crystal, space group, case, method, remark, result
CoMn2Sn, "F-43m, #216", (111) in-plane biaxial strain of -2%, WC, "doubtful: the run may have ended in a false, metastable or unconverged electronic or spin state", spin polarisation in the vicinity of the Fermi level -55.00 %; largest atomic spin magnetic moment 3.106 μ_B
AsCsRb2, "Fm-3m, #225", -, HSE12s, -, electron band mass 0.16 m0
tellurium, "P3_121, #152", "uniaxial strain ∥ [0001]: +1%, transverse dimensions constant", PBEsol, doubtful: it relaxed to a cell whose proportions differ from the given one's by over 8%, total energy per atom referenced to zero strain 0.835 meV per atom; tension-positive uniaxial stress 0.863 GPa
WC-type NbN, P-6m2, -3% uniaxial strain along [11-20], r2SCAN+D3(BJ), -, density of electronic states g(E) within roughly 0.2 eV on either side of the Fermi level 0.078 states/eV per atom; total energy per atom referenced to zero strain 17.41 meV per atom; tension-positive uniaxial stress -17.96 GPa